| compound | symmetry | system | functional | result |
|---|---|---|---|---|
| Ce$_{3}$Ru$_{4}$Ge$_{13}$ | #105 | 99Ru Mössbauer resonance | r2SCAN meta-GGA | Ru Mössbauer isomer shift with respect to ruthenium metal -0.35 mm/s; Ru quadrupole coupling constant 0.19 mm/s; V$_{zz}$ at the Ru nucleus 2.39 ×10²¹ V/m² |
| AcURu$_{2}$ | #166 | 99Ru Mössbauer resonance | r2SCAN meta-GGA | Ru Mössbauer isomer shift with respect to ruthenium metal -0.05 mm/s; Ru quadrupole coupling constant -0.60 mm/s; V$_{zz}$ at the Ru nucleus -7.75 ×10²¹ V/m²; EFG asymmetry parameter η at the Ru site 0.00 |
| CuZnRuO4 | Imma | 99Ru Mössbauer spectrum | r2SCAN meta-GGA | Ru Mössbauer isomer shift with respect to ruthenium metal -0.28 mm/s; Ru quadrupole coupling constant 0.95 mm/s; V$_{zz}$ at the Ru nucleus 12.3 ×10²¹ V/m²; EFG asymmetry parameter η at the Ru site 0.74 |
| Hf$_{3}$RuN | #63 | 99Ru Mössbauer resonance | r2SCAN meta-GGA | Ru Mössbauer isomer shift with respect to ruthenium metal 0.14 mm/s; Ru quadrupole coupling constant 0.60 mm/s; V$_{zz}$ at the Ru nucleus 7.74 ×10²¹ V/m²; EFG asymmetry parameter η at the Ru site 0.69 |